Simulation summary

## reaction Ti(CH3CH(CH2)CH3)(N(CH3)2)2Cl* → Ti(CH3C(CH2)CH3)(N(CH3)2)2Cl* + H* on Al-terminated γ-TiAl(110)
harmonic transition-state theory on optB88-vdW//rev-vdW-DF2 results
remark: the same calculation in rev-vdW-DF2 missed its lab check on barriers; further bonds break past the saddle
log₁₀ of the forward rate constant kf (s⁻¹) at 200 °C: 1.2
log₁₀ of the forward rate constant kf (s⁻¹) at 300 °C: 3.3
log₁₀ of the forward rate constant kf (s⁻¹) at 400 °C: 4.8
log10 of the reverse rate constant in s⁻¹ at 300 °C, per site at unit coverages: 3.3

## oxygen vacancy with 2 incorporated hydrogen atoms near the interface of amorphous Al₂O₃ on amorphous In₃GaZn₂O₈, 0.4 Å into the amorphous In3GaZn2O8 from interface 1
HSE results
remark: one site in one model
net spin magnetic moment in charge state +2: 0.00 Bohr magnetons